DFT results

When the neutral V_Ir defect (site 1 of 3) in La-Ir-Cu-Ga compound La₂Ir₄CuGa₃ (space group P4̄m2) (30-atom cell) is calculated with HSE06, the DOS within ~0.4 eV of EF is 0.368 states/eV per atom. When the B_C defect in C1 Te2 Y4 (space group P1̄) (1 in 5) is calculated with r2SCAN, the DOS within ~0.4 eV of EF is 0.628 states/eV per atom. We ran LAK on the neutral Arᵢ defect in Zr₃SnTe₈ (zirconium tin telluride) (space group P6₃mc) (24-atom cell) and found that its DOS within ~0.4 eV of EF is 0.350 states/eV per atom. We ran vdW-DF3-opt1 on the neutral Al_Hf defect in Hf-Zr-Al compound Hf₂Zr₂Al₃ (space group Cmmm) (28-atom cell) and found that its DOS within ~0.4 eV of EF is 0.629 states/eV per atom. When Fe₂RuB₃ (iron ruthenium boride) (space group R32) is calculated with SCAN+rVV10, the DOS within ~0.4 eV of EF is 0.367 states/eV per atom and the mixing enthalpy with respect to P6̄m2 RuB and P6̄m2 FeB is 40.86 meV/atom. When the Ti-Mo-Pd compound TiMoPd₆ (space group Pmm2) is calculated with rMS-RPBEl, the DOS within ~0.4 eV of EF is 0.649 states/eV per atom. When the neutral Nb_Ti defect in Ge2 Nb3 Si1 Ti3 (space group P31m) (27-atom cell) is calculated with optB88-vdW, the DOS within ~0.4 eV of EF is 0.821 states/eV per atom. We ran BEEF-vdW on YSi2 (space group P6/mmm) and found that its DOS within ~0.4 eV of EF is 0.524 states/eV per atom.